Simulation summary

We ran PBEsol+DMFT on vanadium incorporated on the Ti sublattice (6-fold site) in Ti3Fe4P4 (Immm) (1 in 9) and found that its largest long-lived d-shell local moment in the paramagnetic state is 0.772 μB and its max. d-shell μ_inst is 2.048 μB.
We ran PBEsol+DMFT on D019 Fe3Ga (10-10) (8.8 Å film) and found that its largest long-lived d-shell local moment in the paramagnetic state is 2.124 μB and its max. d-shell μ_inst is 2.506 μB.
We ran PBEsol+DMFT on pyrite-type RhO2 (110) (5.1 Å film) and found that its largest long-lived d-shell local moment in the paramagnetic state is 0.141 μB, its max. d-shell μ_inst is 1.445 μB and its ratio of the quasiparticle effective mass to the band mass is 1.165.
We ran PBEsol+DMFT on cubic perovskite SrFeO3 (Pm-3m) and found that its largest long-lived d-shell local moment in the paramagnetic state is 3.657 μB and its max. d-shell μ_inst is 3.829 μB.
When Rh substituting for Co (12-fold site) in CrCo5As (P4/mmm) (1 in 20) is calculated with PBEsol+DMFT, the largest long-lived d-shell local moment in the paramagnetic state is 0.543 μB and the max. d-shell μ_inst is 2.156 μB.
When Zr incorporated on the Sc sublattice in Sc3Ir2CoSn3 (P-62m) (1 in 9) is calculated with PBEsol+DMFT, the largest long-lived d-shell local moment in the paramagnetic state is 0.378 μB and the max. d-shell μ_inst is 1.399 μB.
We ran PBEsol+DMFT on K2PdS2 (010) (Cmc21) (5.7 Å film) and found that its largest long-lived d-shell local moment in the paramagnetic state is 0.019 μB and its max. d-shell μ_inst is 0.795 μB.
We ran PBEsol+DMFT on Sc2CoGa (P4/mmm) and found that its largest long-lived d-shell local moment in the paramagnetic state is 0.478 μB and its max. d-shell μ_inst is 1.517 μB.
We ran PBEsol+DMFT on vanadium incorporated on the Ta sublattice in Ta2PdS6 (C2/m) (25% V) and found that its largest long-lived d-shell local moment in the paramagnetic state is 0.160 μB and its max. d-shell μ_inst is 1.746 μB.
When PtSnMoS6 (C2) is calculated with PBEsol+DMFT, the largest long-lived d-shell local moment in the paramagnetic state is 0.352 μB and the max. d-shell μ_inst is 1.899 μB.
We ran PBEsol+DMFT on a neutral Ca-on-Ba antisite in BaCaCuBiO5 (P4mm) (36-atom cell) (remark: doubtful: the cells may be in different spin or electronic states, so their differences needn't come from the stated change) and found that its largest long-lived d-shell local moment in the paramagnetic state is 0.037 μB and its max. d-shell μ_inst is 0.463 μB.
We ran PBEsol+DMFT on Fe incorporated on the Mn sublattice in LaMnF5 (C2/c) (1 in 4) (remark: not the ground state) and found that its largest long-lived d-shell local moment in the paramagnetic state is 4.916 μB and its max. d-shell μ_inst is 4.924 μB.
When Cs2NiCl5 (I4mm) is calculated with PBEsol+DMFT, the largest long-lived d-shell local moment in the paramagnetic state is 1.036 μB and the max. d-shell μ_inst is 1.386 μB.
We ran PBEsol+DMFT on TiAl8 (I4/mmm) and found that its largest long-lived d-shell local moment in the paramagnetic state is 0.257 μB, its max. d-shell μ_inst is 1.693 μB and its ratio of the quasiparticle effective mass to the band mass is 1.095.
We ran PBEsol+DMFT on As incorporated on the Ge sublattice in Zr4NiGe (I422) (1 in 4) and found that its largest long-lived d-shell local moment in the paramagnetic state is 0.076 μB and its max. d-shell μ_inst is 1.050 μB.
When Co2NiAg (110) (P4mm) (3.7 Å film) is calculated with PBEsol+DMFT, the largest long-lived d-shell local moment in the paramagnetic state is 1.441 μB, the max. d-shell μ_inst is 1.810 μB and the ratio of the quasiparticle effective mass to the band mass is 4.388.
We ran PBEsol+DMFT on a neutral vacant C site in a sheet of Ti2CF2 (45-atom cell) and found that its largest long-lived d-shell local moment in the paramagnetic state is 0.238 μB and its max. d-shell μ_inst is 1.526 μB.
When Fe5Mn2Ni5 (C2/m) is calculated with PBEsol+DMFT, the largest long-lived d-shell local moment in the paramagnetic state is 1.821 μB and the max. d-shell μ_inst is 2.573 μB.
When Ge at a substitutional site in Pd (1 in 27) is calculated with PBEsol+DMFT, the largest long-lived d-shell local moment in the paramagnetic state is 0.136 μB and the max. d-shell μ_inst is 0.737 μB.
We ran PBEsol+DMFT on ScHfRhCo (110) (F-43m) (6.7 Å film) and found that its largest long-lived d-shell local moment in the paramagnetic state is 0.300 μB, its max. d-shell μ_inst is 1.474 μB and its ratio of the quasiparticle effective mass to the band mass is 1.241.
When neutral interstitial H in CuAsO4 (I-4) (24-atom cell) is calculated with PBEsol+DMFT, the largest long-lived d-shell local moment in the paramagnetic state is 0.808 μB and the max. d-shell μ_inst is 0.916 μB.
When MoFe2Pt3 (110) (P4/mmm) (3.8 Å film) is calculated with PBEsol+DMFT, the largest long-lived d-shell local moment in the paramagnetic state is 2.844 μB and the max. d-shell μ_inst is 2.984 μB.
We ran PBEsol+DMFT on F incorporated on the O sublattice (site 2 of 2) in In2CrAlO6 (R3) (16.7% F) and found that its largest long-lived d-shell local moment in the paramagnetic state is 3.863 μB and its max. d-shell μ_inst is 3.921 μB.
We ran PBEsol+DMFT on S incorporated on the N sublattice (site 5 of 5) in V2W4CN5 (P3m1) (5% S) and found that its largest long-lived d-shell local moment in the paramagnetic state is 0.116 μB and its max. d-shell μ_inst is 1.712 μB.